Simulation summary

B3LYP run on CsK2Cu3As2 (space group R-3m) finished: V/N = 28 A^3/atom
AM05 run on orthorhombic Ti₃VSi₂ (titanium vanadium silicide) (space group No. 65) finished: density of electronic states g(E) within roughly 0.2 eV on either side of the Fermi level = 0.772 states/eV per atom
MS0 run on Mg4AuCu3 (space group P4/mmm) finished: density of electronic states g(E) within roughly 0.2 eV on either side of the Fermi level = 0.283 states/eV per atom
HISS run on orthorhombic Sc₄AsP₂Te (space group No. 65) finished: theoretical E_g = 0.0 eV
DFT-PBEsol run on tetragonal SrCo₂As₂ (strontium cobalt arsenide) (space group No. 139) (remark: without LO-TO splitting) finished: highest phonon wavenumber at q = 0 (without LO–TO splitting) = 287 1/cm
DFT-HSE06 run on orthorhombic intermetallic W₃Pt₆CoCu₂ (space group No. 65) finished: theoretical E_g = 0.0 eV
DFT-PBEsol run on monoclinic Ba₂CaAl₂As₄ (barium calcium aluminum arsenide) (space group No. 12) finished: isotropic shear modulus μ (Hill approximation) = 27.41 GPa, Hill-averaged Young's modulus = 68.47 GPa, Poisson's ratio (Voigt–Reuss–Hill average) = 0.249, isotropic aggregate V_P = 4.169 km/s, v_t (polycrystal) = 2.410 km/s
DFT-PBEsol run on orthorhombic ordered Ge₀.₇₅Si₀.₂₅ (space group No. 51), (010) plane strained biaxially by +3% finished: V/N = 23 A^3/atom